## a-La₂Si₂O₇, reaction Si-O + H2 → Si-H + H-O of one molecule with one Si-O bond, at one 1.63 Å bond picked as typical, with the attacked Si bonded to 4 O, and the leaving O to 1 Si and 2 La at angles of 103° and 134° to the bond
r2SCAN+rVV10 results
remark: a learned potential made the glass; other bonds change too; the highest of 2 saddles
ZPE of the transition state minus that of the free gas and the empty glass: 0.18 eV

## SiO₂(101) surface (α-cristobalite) bearing 4.9 OH/nm² as single silanols, reaction O-Ti(C5H5)(NMe2)2* + O3 → O-Ti(NMe2)2(C5H5O3)* (oxidant's insertion; following O-H* + TiCp(NMe2)3 → O-Ti(C5H5)(NMe2)2* + HNMe2; the grafted Ti is bonded to one O of the surface), 1.63 nm² cell
r2SCAN+rVV10 results
ZPE correction to the transition state energy, referenced to the separated reactants: 0.03 eV
zero-point vibrational energy (ZPVE) correction to the reaction energy of the product relative to the separated reactants: 0.12 eV